| Formula | Symmetry | System | Theory | Result |
|---|---|---|---|---|
| NaLaSSe | R3m | - | PBEsol | mean atomic volume 26.2 Å3/atom |
| P2S3 | Pmn21, no. 31 | - | r²SCAN0 | calculated direct gap E_g,dir 4.125 eV |
| BaSrAl2Ga2O8 | P-3, no. 147 | under biaxial strain of +1% in the (0001) plane, other dimensions fixed | PBEsol | frequency of the lowest Γ-point optical mode (negative values denote imaginary frequencies) 42.62 cm^-1; orientationally averaged electronic relative permittivity ε_r,∞ 3.315; n_avg (long-wavelength limit, mean over directions) 1.821; birefringence (n_e − n_o) -0.056 |
| CuSn2 | Fm-3m, no. 225 | - | WC | calculated bandgap energy 0.00 eV |
| Pt2NiAl3 | R3m, no. 160 | ε_biax = +0.5% in the (11-20) plane | BLYP | DOS within ~0.2 eV of E_F 0.460 states/eV per atom |
| TaAu5 | C2/m, no. 12 | ε_biax = -1.5% in the (001) plane | LDA | mean atomic volume 16.7 Å3/atom |
| InLaTe2 | R3m | - | HSE06 | ΔE_f -1.21 eV/atom |
| CsSrCO3F | P-6m2, no. 187 | ε_biax = +0.75% in the (11-20) plane | r2SCAN | perpendicular strain ε_⊥ along the (11-20) normal -0.533 % |